First-principles data

[r²SCAN+rVV10] Ti2OSe2 [P63/m]: volume = 17.9 Å³ per atom
[r²SCAN+rVV10] La₂V₅Sb₃ [No. 38]: volume = 22.9 Å³ per atom
[r2SCAN] BeSiBN₃ [No. 21]: volume = 7.4 Å³ per atom
[r2SCAN] AlTiN [No. 156]: volume = 12.3 Å³ per atom
[r²SCAN+rVV10] Fe₃Sb₂ [No. 12]: volume = 19.3 Å³ per atom
[r2SCAN] TiRu₂O₆ [No. 60]: volume = 10.4 Å³ per atom
[r²SCAN+rVV10] ZnBe₄Te₅ [No. 5]: volume = 23.4 Å³ per atom
[r2SCAN] TiNbFe₂Ru₂Sn₂ [No. 115]: volume = 15.2 Å³ per atom
[r2SCAN] Lu4O5 [C2]: volume = 15.5 Å³ per atom
[r2SCAN] Zn₂InN [No. 11]: volume = 16.4 Å³ per atom
[r2SCAN] SrMnO₂ [No. 29]: volume = 15.2 Å³ per atom
[r2SCAN] Cu₆In [No. 129]: volume = 12.8 Å³ per atom
[r²SCAN+rVV10] NiCo3S4 [C2/m]: volume = 13.8 Å³ per atom
[r2SCAN] Nb₆C [No. 2]: volume = 16.5 Å³ per atom
[r²SCAN+rVV10] Ni3GeS5 [P3m1]: volume = 16.5 Å³ per atom
[r²SCAN+U] BiFeO₄ [No. 13]: volume = 11.8 Å³ per atom